Calculated properties

tetragonal ruthenium aluminum boride Ru4Al3B2 (space group P4/mmm), neutral aluminum vacancy (next to 2 Al, 4 B and 8 Ru), 36-atom simulation cell, with respect to the elemental phases
functional: HSE06
remark: doubtful: it includes the strain energy of another functional's geometry
energy of formation: 3.1 eV

trigonal barium scandium niobium oxide Ba3ScNb2O9 (space group P-3m1), neutral scandium-on-niobium antisite defect, 45-atom simulation cell, with respect to the elemental phases
functional: PET-OMat-S (machine-learned potential)
energy of formation: -3.1 eV

trigonal Au3Cu5Sn8 intermetallic (space group P-3m1), neutral hydrogen at an interstitial site, 48-atom simulation cell, with respect to the elemental phases
functional: HSE06
remark: doubtful: it includes the strain energy of another functional's geometry
energy of formation: 1.0 eV

hexagonal CdZn2S2Se (space group P63mc), neutral selenium vacancy, 48-atom simulation cell, with respect to the elemental phases
functional: PET-OMat-S+D3(BJ) (machine-learned potential)
energy of formation: 3.2 eV

monoclinic ZrNi3Ge2Si2 (space group Pm), neutral germanium vacancy (10-fold site), 32-atom simulation cell, with respect to the elemental phases
functional: LDA
remark: doubtful: it includes the strain energy of another functional's geometry
energy of formation: 0.7 eV

tetragonal NiAg8 intermetallic (space group I4/mmm), neutral hydrogen at an interstitial site, 27-atom simulation cell, with respect to the elemental phases
functional: rVV10
remark: doubtful: it includes the strain energy of another functional's geometry
energy of formation: 0.4 eV

Pd12Au3Sb (space group P4/mmm), neutral Au-on-Pd antisite (site 5 of 5), 32-atom cell, from the pure elements
functional: SevenNet-l3i5 (machine-learned potential)
energy of formation: 0.0 eV

orthorhombic Sc2IrPtIn4 intermetallic (space group Amm2), neutral indium vacancy (12-fold site), 24-atom simulation cell, with respect to the elemental phases
functional: PBEsol
energy of formation: 1.9 eV

trigonal tin silicide SnSi3 (space group P3m1), neutral tin vacancy (site 1 of 3), silicon-rich, 36 atoms/cell
functional: HSE06
remark: doubtful: it includes the strain energy of another functional's geometry
energy of formation: 3.6 eV

La2Ag3GaAl4 (space group P-4m2), neutral La vacancy, 30-atom cell, from the pure elements
functional: r2SCAN
energy of formation: 4.3 eV

tetragonal silver indium antimonide Ag6InSb (space group P4/mmm), neutral indium self-interstitial, 32-atom simulation cell, with respect to the elemental phases
functional: rVV10
remark: doubtful: it includes the strain energy of another functional's geometry
energy of formation: 3.0 eV

rhombohedral calcium nickel ruthenium oxide CaNi2RuO6 (space group R3), neutral helium at an interstitial site, 40-atom simulation cell, with respect to the elemental phases
functional: TM
remark: doubtful: it includes the strain energy of another functional's geometry
energy of formation: 1.6 eV

tetragonal TaWIr6 intermetallic (space group P4/mmm), neutral iridium vacancy (site 2 of 2), 32-atom simulation cell, with respect to the elemental phases
functional: PBEsol
energy of formation: 3.0 eV

monoclinic Pb7SnS4Se4 (space group P2/m), neutral selenium-on-sulfur antisite defect (site 2 of 3), 32-atom simulation cell, with respect to the elemental phases
functional: LDA
remark: doubtful: it includes the strain energy of another functional's geometry
energy of formation: 0.0 eV

tetragonal Ta4CrFe3 intermetallic (space group P4/mmm), neutral carbon at an interstitial site, 32-atom simulation cell, with respect to the elemental phases
functional: MS1
remark: doubtful: it includes the strain energy of another functional's geometry
energy of formation: -0.1 eV

Sc6BSe5 (space group C2/m), neutral Se vacancy (site 3 of 3), 36-atom cell, from the pure elements
functional: PBEsol
energy of formation: 4.0 eV